Calculated properties

DFT (PBEsol) run on α-cristobalite SiO2(101) slab bearing 4.9 single silanols (≡Si-OH) per square nanometer of surface, band of the Hf-Cl stretch of Cl bonded to Hf (2 modes per cell) at the reacting site after the step O-HfCl3* + H2Se → O-HfCl2(SeH)* + HCl (earlier: HfCl4 binds at O-H and loses Cl as HCl), simulation cell of 1.6 nm² (remark: not checked against measurements; the product may have lower forms; less sure, as it couples to atoms that were held) finished: infrared intensity (per cell, field normal to the surface) = 25 km/mol